[PBE0-D3(BJ)//ωB97X-D3(BJ)] gas-phase dissociative ionization e⁻ + As(NEtMe)2(OH) → As(NEtMe)2⁺ + OH + 2 e⁻ (remark: not checked against measurements): thermodynamic threshold energy at 0 K = 9.23 eV
[r2SCAN-D4//ωB97X-D3(BJ)] gas-phase dissociative ionization e⁻ + Hf(OMe)4(PMe3) → Hf(OMe)3(PMe3) + OCH3⁺ (rearranged) + 2 e⁻ (remark: not checked against measurements): thermodynamic threshold energy at 0 K = 12.21 eV
[r2SCAN-D4//ωB97X-D3(BJ)] gas-phase dissociative ionization e⁻ + MgCp(SiMe3) → MgCp⁺ + SiMe3 + 2 e⁻ (remark: not checked against measurements): thermodynamic threshold energy at 0 K = 8.84 eV
[PBE0-D3(BJ)//ωB97X-D3(BJ)] the gas-phase dissociative ionization e⁻ + SbCl3(NMe3) → SbCl3 + NMe3⁺ + 2 e⁻ (remark: not checked against measurements): thermodynamic threshold energy at 0 K = 8.21 eV
[ωB97M-V//ωB97X-D3(BJ)] the gas-phase dissociative ionization e⁻ + Mo(CO)5(thf) → Mo(CO)5⁺ + THF + 2 e⁻, thf: tetrahydrofuran (remark: not checked against measurements; far from the other functionals): thermodynamic threshold energy at 0 K = 8.93 eV
[r2SCAN-D4//ωB97X-D3(BJ)] electron-impact ion-pair formation from gas-phase Cr(C2H4)(CO)5 producing Cr(CO)5⁻ and C2H4⁺ (remark: not checked against measurements): thermodynamic threshold energy at 0 K = 8.98 eV
[B2GP-PLYP-D3(BJ)//ωB97X-D3(BJ)] gas-phase dissociative ionization e⁻ + V(NMe2)2 → V(NMe2) + NMe2⁺ (rearranged) + 2 e⁻ (remark: not checked against measurements): thermodynamic threshold energy at 0 K = 9.01 eV
[ωB97M-V//ωB97X-D3(BJ)] gas-phase dissociative ionization e⁻ + Mg(EtCp)(OH) → Mg(OH)⁺ + EtCp + 2 e⁻ (remark: not checked against measurements): thermodynamic threshold energy at 0 K = 10.82 eV